{"formula": "zero-bias MIM junction of FE Hf0.5Zr0.5O2(001) (Pca2_1) with V(110) on both sides", "case": "8 cation planes thick, ordered alloy, bcc V strained to fit the film, abrupt single-domain model, polarization counted from cubic fluorite, polarized from bottom to top, with one O moved from the film's outermost layer into the electrode at the bottom interface, one per 79 Å², neutral cell, planes counted from the interface that the polarization points away from", "xc": "r²SCAN+rVV10", "remark": "not checked against measurements", "defect-induced band shift relative to the Fermi level in cation plane 1 [eV]": 0.06, "defect-induced band shift relative to the Fermi level in cation plane 2 [eV]": -0.02, "defect-induced band shift relative to the Fermi level in cation plane 3 [eV]": -0.02, "defect-induced band shift relative to the Fermi level in cation plane 4 [eV]": -0.02, "defect-induced band shift relative to the Fermi level in cation plane 5 [eV]": -0.01, "defect-induced band shift relative to the Fermi level in cation plane 6 [eV]": -0.01}